ordered Hf₀.₅Ti₀.₅SeTe (P-3m1), neutral Se_Te center, 54 atoms per supercell, pure elements as reference / r2SCAN (remark: doubtful: it includes the strain energy of another functional's geometry) / ΔEf: -0.95 eV
ordered Zr₀.₂Ti₀.₈Fe (P4/mmm) / r²SCAN+rVV10 / DOS near EF (about ±0.4 eV): 0.382 states/eV per atom